With r2SCAN+rVV10, we obtain for C4H7ClN2Na2O4S (Imma) an electron density of states mass of 4.0 m_e, an effective density of conduction states at 300 K of 2e+20 per cm³, a distance to the next conduction band of 0.40 eV, a hole mass of 3.4 m_e, a hole density of states mass of 5.4 m_e and an effective density of valence states at 300 K of 3.1e+20 per cm³. With DFT (r2SCAN), we obtain for Dy2OSeF2 (P63/m) an electron density of states mass of 3.5 m_e, an effective density of conduction states at 300 K of 1.7e+20 per cm³, a distance to the next conduction band of 0.00 eV, a hole mass of 1.3 m_e, a hole density of states mass of 5.0 m_e and an effective density of valence states at 300 K of 2.8e+20 per cm³. Calculations on C2H4N2O2 (P2_1/c) with r2SCAN+rVV10 yield an electron density of states mass of 2.6 m_e, an effective density of conduction states at 300 K of 1e+20 per cm³, a distance to the next conduction band of 0.06 eV, a hole mass of 4.2 m_e, a hole density of states mass of 7.7 m_e and an effective density of valence states at 300 K of 5.3e+20 per cm³. With DFT (r2SCAN), we obtain for Na2NbO6As (C2/c) an electron density of states mass of 6.1 m_e, an effective density of conduction states at 300 K of 3.8e+20 per cm³, a distance to the next conduction band of 0.00 eV, a hole mass of 10 m_e, a hole density of states mass of 12 m_e and an effective density of valence states at 300 K of 1.1e+21 per cm³. Calculations on K3H3F2S2O8 (C2) with DFT (r2SCAN) yield an electron density of states mass of 0.55 m_e, an effective density of conduction states at 300 K of 1e+19 per cm³, a distance to the next conduction band of 1.41 eV, a hole density of states mass of 30 m_e, an effective density of valence states at 300 K of 4.2e+21 per cm³ and a distance to the next valence band of 0.00 eV. Calculations on OsGaLi4O6 (C2) with DFT (r2SCAN) yield an electron density of states mass of 12 m_e, an effective density of conduction states at 300 K of 1.1e+21 per cm³, a distance to the next conduction band of its spin of 0.05 eV, a hole mass of 4.8 m_e, a hole density of states mass of 5.3 m_e and an effective density of valence states at 300 K of 3.1e+20 per cm³. Calculations on BeYCsTe3 (Cmcm) with r2SCAN+rVV10 yield an electron density of states mass of 0.73 m_e, an effective density of conduction states at 300 K of 1.6e+19 per cm³, a distance to the next conduction band of 0.25 eV, a hole mass of 0.46 m_e, a hole density of states mass of 0.83 m_e and an effective density of valence states at 300 K of 1.9e+19 per cm³. Calculations on UCuLiS4 (Imm2) with DFT (r2SCAN) yield an electron density of states mass of 5.8 m_e, an effective density of conduction states at 300 K of 3.5e+20 per cm³, a distance to the next conduction band of its spin of 0.09 eV, a hole mass of 1.5 m_e, a hole density of states mass of 1.9 m_e and an effective density of valence states at 300 K of 6.4e+19 per cm³.